Simulation summary

We ran r²SCAN on tetragonal KFeSe<sub>2</sub> (space group I-4m2, No. 119) and found that its formation energy is -0.85 eV/atom.
We ran r²SCAN on trigonal TlAgMg<sub>2</sub>Te<sub>3</sub> (space group P3m1, No. 156) and found that its formation energy is -0.66 eV/atom.
We ran PBE on CsAg2As (space group R-3m) and found that its formation energy is -0.12 eV/atom.
When rhombohedral LaBO<sub>3</sub> (space group R3m, No. 160) is calculated with r²SCAN, the formation energy is -3.26 eV/atom.
We ran r²SCAN on Ca2MgCd2 (space group I4/mmm) and found that its formation energy is -0.21 eV/atom.
When orthorhombic NaAl<sub>6</sub>Ge (space group Cmcm, No. 63) is calculated with r²SCAN+rVV10, the formation energy is -0.06 eV/atom.
When tetragonal Cu<sub>3</sub>Cl<sub>4</sub> (space group I-42m, No. 121) is calculated with B3LYP, the formation energy is -0.67 eV/atom.
When rhombohedral RbPb<sub>2</sub>SbTe (space group R3m, No. 160) is calculated with r²SCAN+rVV10, the formation energy is -0.47 eV/atom.
We ran PBE on cubic La<sub>6</sub>SnSb (space group Fm-3m, No. 225) and found that its formation energy is -0.56 eV/atom.
When RbAuH2 (space group P63/mmc) is calculated with PBEsol, the formation energy is -0.19 eV/atom.
When Li2TiN2 (space group I-42d) is calculated with r²SCAN+rVV10, the formation energy is -1.19 eV/atom.
We ran r²SCAN on La2MgZrO6 (space group P21/c) and found that its formation energy is -3.59 eV/atom.